r2SCAN gives Hf₂Co₂Ir₂InGa [#115] a magnetic moment per atom of 0.0 Bohr magnetons per atom.
r2SCAN predicts that ZrCo₂Ga₃ [#191] has an unscreened intraband plasma energy of 2.05 eV, a minimum unscreened plasma energy over polarizations of 1.62 eV, a lowest bulk plasmon energy of 16.34 eV, an opaque-surface solar absorptance α_sol of 47 %, a visible transmittance T_vis at a film thickness of 10 nm of 29 % and a width of the photon-energy range with hyperbolic dispersion of 0.00 eV.
r2SCAN gives Sc₃Co [#19] a scandium 3d occupation number per atom of 1.9, an occupied Sc 3d band center relative to the Fermi level of -1.34 eV, a cobalt 3d occupation number per atom of 8.0 and an occupied Co 3d band center relative to the Fermi level of -1.77 eV.
r2SCAN+U gives RaMn(AsO₄)₂ [#12] an average volume per atom of 14 Å^3/atom.
r2SCAN predicts that GdCd₃ [#194] has a (ρλ)_max (worst transport axis) of 19.3 ×10⁻¹⁶ Ω m².
r2SCAN+U+rVV10 shifted to the HSE06 gap predicts that SrPbMnCl₆ [#163] has a direct-transition absorption onset at α = 1 × 10⁴ cm⁻¹ of 4.75 eV, a theoretical absorption onset relative to the band gap of 0.08 eV, a direct-transition absorption onset at α = 10 × 10⁴ cm⁻¹ of 4.94 eV, an α_dir(589 nm) of 0.00 per μm and a limiting efficiency of a 0.5-micrometre-thick solar cell based on the direct absorption spectrum of 0.0 %.
r2SCAN+rVV10 predicts that Cs₃LiTh₂S₆ [#12] has an n-type DOS effective mass of 1.4 m₀, a NC (300 K) of 4.1e+19 cm^-3, an energy separation between the two lowest conduction bands of 0.28 eV, a hole effective mass mp* of 2.6 m₀, a mh* (DOS) of 8.1 m₀ and a valence band effective density of states Nv at 300 K of 5.8e+20 cm^-3.
r2SCAN+rVV10 predicts that Pt2Te3 [R-3m] has a (ρλ)_max (worst transport axis) of 63.0 ×10⁻¹⁶ Ω m².
HSE06 gives C13H9IN2O2 [P-1] a theoretical band gap of 2.8 eV.
r2SCAN gives Rb₂Ca₂Si₃O₉ [#7] an elastic shear modulus of 30.5 GPa, a Young's modulus of 79.1 GPa, a negative ratio of transverse to axial strain of 0.29, a density ρ of 3.08 g/cm³, a K of 63.7 GPa and a universal anisotropy index A^U of 0.26.
r2SCAN gives NpAu₂Si₂ [#139] a formation energy from the elements of -0.5 eV atom⁻¹.
r2SCAN+U+rVV10 gives Cs₂RbMn₃Cl₉ [#166] an absolute value of the nuclear quadrupole coupling constant of rubidium of 1.87 MHz and a frequency of the uppermost Rb NQR line of 0.934 MHz.
r2SCAN predicts that ScFe4Al [F-43m] has a relative change in magnetic moment per unit volumetric strain, (dM/M)/(dV/V) of 1.28 and a K of 103 GPa.
r2SCAN+rVV10 gives SrLaTe2 [R-3m] an average volume per atom of 35 Å^3/atom.
r2SCAN predicts that ScNi3Al9 [R32] has a bulk modulus B of 117 GPa.
r2SCAN shifted to the HSE06 gap predicts that CaMgF₄ [#15] has a static refractive index n(0) of 1.42, an electronic dielectric constant of 2.03, a refractive index n (λ = 589 nm) of 1.43, a Δn(λ → ∞) of 0.012, a refractive-index anisotropy at 589 nm of 0.012 and an Abbe number of 110.